First-principles data

Formula, Symmetry, System, Functional, Remark, Result
tetragonal MgPt2, I4_1/amd, "point defect Al_Mg, substitution level 1/8", DFT-PBEsol, -, density of electronic states g(E) within roughly 0.4 eV on either side of the Fermi level 0.442 states/eV per atom
cubic Sc2ZnGa, Fm-3m, "(110) surface plane, t_film = 11.7 Å", DFT-PBEsol, -, electron work function 3.97 eV
tetragonal Ti4CSb2, I4/mmm, -, hybrid DFT (HSE06), -, density of electronic states g(E) within roughly 0.2 eV on either side of the Fermi level 0.641 states/eV per atom
rhombohedral K4NaAt5, R-3m, -, mBEEF, -, conduction-band effective mass 0.30 m0
scheelite-type sodium perrhenate, -, -, HSE06@PBE, -, calculated E_gap 5.18 eV
tetragonal AgTlI2, I4/mcm, "(100) surface plane, t_film = 12.3 Å", DFT-PBEsol, -, IP 5.84 eV
hexagonal VSn2, P6_422, "(0001) surface plane, t_film = 9.7 Å", hybrid DFT (HSE06), doubtful, electron work function 4.17 eV
monoclinic PdNb2S6, C2/m, -, optB88-vdW, -, density of electronic states g(E) within roughly 0.4 eV on either side of the Fermi level 0.169 states/eV per atom
orthorhombic Ti3VO8, Immm, "neutral point defect O_i, periodic cell with 36 atoms", optB88-vdW, -, density of electronic states g(E) within roughly 0.4 eV on either side of the Fermi level 0.211 states/eV per atom; spin polarization around the Fermi energy 24.66 %; net spin magnetization integrated over the cell 0.981 μ_B; maximum local spin moment 0.711 μ_B
Y2Sc2GaN5, R3m, -, DFT (r2SCAN), -, lattice parameter a 3.278 angstrom; lattice parameter c 39.50 angstrom
trigonal FeCoNi2, P-3m1, "(11-20) surface plane, t_film = 3.7 Å", DFT (r2SCAN), -, magnetic moment 1.66 μ_B/atom
monoclinic SrCa2Pt9, C2/m, "point defect Mg_Ca, substitution level 1/6", r²SCAN+SOC, doubtful: it includes the strain energy of another functional's geometry, energy of substitution 1.33 eV